DFT results

formula  case  method  remark  result
bare a-Al<sub>2</sub>O<sub>3</sub>  surface Al atom (bonded to 4 O, and to Cl of the adsorbate; 1.0 Å below the adsorbate-free surface's top heavy atom) beside intact adsorbed TiCl4, coverage 0.90 per nm²  PBEsol ΔSCF on r2SCAN+rVV10 geometries  its lab check passed, but had no case like this; one small patch, and a learned potential made the glass; its calibration, in a metal, may not carry over; at best metastable, as a reacted form is lower  Al 2p3/2 BE (vs. E<sub>vac</sub> of the adsorbate-free surface, one-point calibration to experiment) 80.26 eV
bare Al(111) surface  surface Al atom (bonded to 9 Al, and to Ta of the adsorbate; level with the adsorbate-free surface's top heavy atom) beside intact adsorbed TaCl5, coverage 0.91 per nm²  RPBE ΔSCF on r2SCAN+rVV10 geometries  its lab check passed, but had no case like this  binding energy of the Al 2p3/2 photoemission line (zero at the Fermi level, calibrated using one measured line) 72.48 eV; E<sub>B</sub>(Al 2p3/2) − E<sub>B</sub>(substrate Al 2p3/2) -0.16 eV